Calculated properties

Compound, Space group, Functional, Remark, Energy of mixing from ScV3Ru4 and ScTa3Ru4 in the P4/mmm structure [meV/atom]
tetragonal Sc2TaV5Ru8, I4/mmm, DFT-HSE06, doubtful: it includes the strain energy of another functional's geometry, 6.907